formula; space group; system; expt.; theory; remark; EA [eV]
rock-salt ScN; -; (001)-oriented surface, slab thickness = 11.3 Å; -; PBE; -; 3.52
CdInAlO4; R3m, No. 160; (11-20)-oriented surface, slab thickness = 6.6 Å; -; PBE+D3; -; 4.67
LiGaS2; Pna21, No. 33; (110)-oriented surface, slab thickness = 10.1 Å; -; LDA; -; 3.65
ordered PbSe0.5Te0.5; P-1, No. 2; (001)-oriented surface, slab thickness = 21.8 Å; -; r2SCAN; -; 3.45
ordered Ga0.5Al1.5S3; Cm, No. 8; (010)-oriented surface, slab thickness = 3.6 Å; -; vdW-DF; -; 3.85
LiAgCl2; P4/mmm, No. 123; (110)-oriented surface, slab thickness = 10.7 Å; -; PBEsol; -; 3.75
Ba2Si; Fm-3m, No. 225; (111)-oriented surface, slab thickness = 4.6 Å; -; r2SCAN; -; 1.74
ZrSn2S6; C2/m, No. 12; 2D sheet, 2 layers thick; -; LDA; -; 5.98
ordered ZnS0.5Te0.5; R3m, No. 160; (11-20)-oriented surface, slab thickness = 6.1 Å; -; HSE06@PBE; -; 3.48
ordered Sn0.5Ge0.5; R-3m, No. 166; (11-20)-oriented surface, H-passivated thin film, t = 8.6 Å; -; LDA; -; 4.18
K4NaCl5; I4/m; (001) surface, 9.2 Å film; -; HSE06@PBE; -; 1.04
Ba2SnPbO6; I4/m; (100) surface, 8.9 Å film; -; PBE0@PBE; -; 5.09
HfS3; -; sheet; -; RPBE; -; 4.67
ordered Ge0.5Si0.5CrTe3; R3, No. 146; 2D sheet, 1L nanosheet; -; rVV10; -; 4.69
BiSbSeTe2; C2/m, No. 12; 2D sheet, 2 layers thick; -; PBE0@PBE; -; 4.11
ordered Mo0.75W0.25Se2; -; 2D sheet; -; HSE06@PBE; -; 3.33
Al3As2Sb; Imm2; (100) surface, 6.2 Å film; -; HSE06; -; 4.94
SnPt2S2Te3Se; -; 2D sheet; -; HSE06; doubtful; 4.03
Tl2As2TiS6; P-3, No. 147; (10-10)-oriented surface, slab thickness = 17.2 Å; -; PW91; -; 4.30
ZrSiO4; I-4m2; (100) surface, 7.5 Å film; -; HSE06@PBE; -; 2.25
CdTeMoO6; P-421m; sheet, 1 layer; -; HSE06@PBE; -; 4.32
rock-salt YN; Fm-3m, No. 225; (110)-oriented surface, slab thickness = 6.9 Å; -; PBEsol; -; 1.91
ordered In0.4Ga0.6As; I-4m2, No. 119; (100)-oriented surface, slab thickness = 4.1 Å; -; PBE; -; 3.59
ordered AlP0.5Sb0.5; R3m, No. 160; (11-20)-oriented surface, slab thickness = 4.1 Å; -; PBEsol; -; 3.77
Cd4SSeTe2; Cm; (010) surface, 4.4 Å film; -; PBEsol; -; 3.61
NbVO5; Cm, No. 8; (010)-oriented surface, slab thickness = 3.7 Å; -; PBE; -; 4.61
PbSnSe2; P4/nmm, No. 129; (100)-oriented surface, slab thickness = 4.3 Å; -; LDA; -; 3.78
zinc-blende CuI; -; (110)-oriented surface, slab thickness = 10.6 Å; CuI (F-43m): electron affinity = 2.1 eV; HSE06+D3(BJ); -; 2.63
MoSeTe; -; 2D sheet; -; HSE06@PBE; doubtful; 3.69
K2PtC2; -; film, in (11-20) orientation,, around 10 Å in thickness, indices relative to the ordered structure's axes, outermost K exchanged for Cs; -; LDA; -; 1.37
ordered In0.5Ga0.5Se; P63mc, No. 186; 2D sheet, 2 layers thick; -; PBE+D3(BJ); doubtful; 4.32
CdTaVO6; Cm; (010) surface, 3.7 Å film; -; PBEsol; -; 4.86